Task: estimate the DFT-r2SCAN result for SrAg8Al4 [I4/mmm].
Answer: volume 19.0 Å³/atom